First-principles data

hybrid DFT (HSE06) gives K<sub>2</sub>SrCd<sub>2</sub>Te<sub>4</sub> (potassium strontium cadmium telluride) (space group #12) a lattice parameter a of 17.59 Å, a lattice parameter b of 4.632 Å, a lattice constant c of 8.732 Å, a mass per unit volume of 4.481 g/cm3, an average nearest-neighbour interatomic distance of 3.060 Å and a conventional unit-cell parameter β of 110.2 °.
DFT (r2SCAN) gives Ba2MgBi2 (space group Cmc21) (-0.8% uniaxial strain along [010]) a lattice parameter a of 5.013 Å, a lattice parameter b of 18.58 Å, a lattice constant c of 8.667 Å, a mass per unit volume of 5.899 g/cm3, an average nearest-neighbour interatomic distance of 3.195 Å and a minimum first-shell distance around Mg of 2.958 Å.
DFT (r2SCAN) gives As1 In2 P1 (space group #6) ((001) plane strained biaxially by +0.8%) a lattice parameter a of 7.414 Å, a lattice parameter b of 4.283 Å, a lattice constant c of 10.35 Å, a mass per unit volume of 5.088 g/cm3, an average nearest-neighbour interatomic distance of 2.586 Å and a minimum first-shell distance around P of 2.564 Å.
DFT (r2SCAN) predicts that Cu4 Ge1 Sn1 Te6 (space group #8) (uniaxially strained by -0.5% along [010]) has a lattice parameter a of 7.411 Å, a lattice parameter b of 12.76 Å, a lattice constant c of 7.410 Å, a mass per unit volume of 6.052 g/cm3, an average nearest-neighbour interatomic distance of 2.583 Å and a minimum first-shell distance around Sn of 2.763 Å.
hybrid DFT (HSE06) gives As5 B1 Ga2 In2 (space group #8) a lattice parameter a of 13.24 Å, a lattice parameter b of 3.976 Å, a lattice constant c of 9.837 Å, a mass per unit volume of 5.516 g/cm3, an average nearest-neighbour interatomic distance of 2.346 Å and a conventional unit-cell parameter β of 118.7 °.
r2SCAN+rVV10 gives C4H12F4O2Te2Pb2 (space group P-1) (at 4.5 GPa) a lattice parameter a of 5.667 Å, a lattice parameter b of 6.963 Å, a lattice constant c of 7.467 Å, a mass per unit volume of 5.297 g/cm3 and an average nearest-neighbour interatomic distance of 1.452 Å.
DFT (r2SCAN) gives Ga2AlBP3Sb (space group P3m1) (+0.75% biaxial strain in the (0001) plane) a lattice parameter a of 3.836 Å, a lattice constant c of 12.73 Å, a mass per unit volume of 4.011 g/cm3, an average nearest-neighbour interatomic distance of 2.324 Å, a minimum first-shell distance around Sb of 2.300 Å and a maximum first-shell bond length around antimony of 2.518 Å.
DFT (r2SCAN) predicts that CoNiSi<sub>2</sub> (cobalt nickel silicide) (space group #26) ((001) plane strained biaxially by +0.5%) has a lattice parameter a of 3.133 Å, a lattice parameter b of 5.803 Å, a lattice constant c of 5.160 Å, a mass per unit volume of 6.152 g/cm3, an average nearest-neighbour interatomic distance of 2.262 Å and a minimum first-shell distance around Si of 2.247 Å.
hybrid DFT (HSE06) predicts that K<sub>2</sub>CuAuCl<sub>6</sub> (potassium copper gold chloride) (space group #139) ((001) plane strained biaxially by +1.5%) has a lattice parameter a of 7.276 Å, a lattice constant c of 10.63 Å, a mass per unit volume of 3.252 g/cm3, an average nearest-neighbour interatomic distance of 2.536 Å, a minimum first-shell distance around K of 3.674 Å and a maximum first-shell bond length around potassium of 3.709 Å.
hybrid DFT (HSE06) gives Hg1 Mg2 S1 Se3 Zn1 (space group #8) (1.5 GPa) a lattice parameter a of 8.260 Å, a lattice parameter b of 8.285 Å, a lattice constant c of 7.071 Å, a mass per unit volume of 4.920 g/cm3, an average nearest-neighbour interatomic distance of 2.437 Å and a minimum first-shell distance around Se of 2.452 Å.
hybrid DFT (HSE06) gives Mg8SeTe7 (space group Fmm2) a lattice parameter a of 9.041 Å, a lattice parameter b of 18.09 Å, a lattice constant c of 12.77 Å, a mass per unit volume of 3.710 g/cm3, an average nearest-neighbour interatomic distance of 2.729 Å and a minimum first-shell distance around Se of 2.604 Å.
DFT (r2SCAN) gives Zr<sub>3</sub>NbAl<sub>2</sub>C<sub>2</sub> (zirconium niobium aluminum carbide) (space group #156) a lattice parameter a of 3.260 Å, a lattice constant c of 14.40 Å, a mass per unit volume of 5.569 g/cm3 and an average nearest-neighbour interatomic distance of 2.438 Å.